DFT results

Calculations on Sr4SeS3 (C2/m) with r2SCAN+rVV10 yield a LTC in the direction of easiest heat flow at room temperature from the phonon Boltzmann equation at the r2SCAN level of 8.11 W/m·K and an isotope effect P = κ_pure/κ_nat − 1 on the lattice thermal conductivity at room temperature in vdW-corrected r2SCAN of 1.3 %.

With r2SCAN+rVV10, we obtain for BiGa2S4 (P4/nnc) a LTC in the direction of easiest heat flow at room temperature from the phonon Boltzmann equation at the r2SCAN level of 7.53 W/m·K.

Calculations on Cu2MgSiTe4 (I-42m, no. 121) with DFT (r2SCAN) yield a LTC in the direction of easiest heat flow at room temperature from the phonon Boltzmann equation at the r2SCAN level of 6.61 W/m·K.

Calculations on ZnAlPSe (R3m) with DFT (r2SCAN) yield a LTC in the direction of easiest heat flow at room temperature from the phonon Boltzmann equation at the r2SCAN level of 26.84 W/m·K and a lattice thermal conductivity enhancement on isotopic purification at room temperature (r2SCAN) of 5.57 %.